Q: What does r2SCAN meta-GGA give for Cs$_4$Mg$_2$PbSn in #38?
A: The distance to the next valence band is 0.11 eV.

Q: What does r2SCAN meta-GGA give for SrZnHf$_2$N$_4$ in #63?
A: The distance to the next valence band is 0.01 eV.

Q: What does r2SCAN meta-GGA give for Rb$_3$KMg$_2$Sn$_2$ in #6?
A: The distance to the next valence band is 0.22 eV.

Task: estimate the r2SCAN+rVV10 result for Rb$_2$Li$_2$ZrTe$_4$ in #21.
Answer: distance to the next valence band 0.84 eV

Q: What does r2SCAN meta-GGA give for CaGe(PO$_4$)$_2$ in #15?
A: The distance to the next valence band is 0.03 eV.

Task: estimate the r2SCAN meta-GGA result for Cs$_2$Ba$_2$TeO$_6$ in #12.
Answer: distance to the next valence band 0.10 eV

Task: estimate the r2SCAN+rVV10 result for CaGa$_2$I$_8$ in #12.
Answer: distance to the next valence band 0.00 eV

Q: What does r2SCAN meta-GGA give for CaPb$_2$UO$_6$ in #14?
A: The distance to the next valence band is 0.00 eV.